Simulation summary

At the RPBE//r²SCAN+rVV10 level, the removal of one surface atom as SiF2(g) on Si(100)-(2×1), with one OH and one H on each dimer, and every OH on the same side of the row, after replacing 1.7 OH per nm² by F (1.18 nm² cell) (remark: not checked against measurements; an upper bound) shows a lowest-energy removal cost among the sites examined, any ligands taken off the surface of 4.04 eV.
According to rev-vdW-DF2//r²SCAN+rVV10, the removal of one surface atom as GeH(g) on initially bare Si0.5Ge0.5(100), with buckled dimers (p(2×2)), after adsorbing 3.3 HF per nm² (1.23 nm^2 surface supercell) (remark: not checked against measurements; an upper bound; one random arrangement of the alloy) has a lowest-energy removal cost among the sites examined, any ligands taken off the surface of 5.21 eV.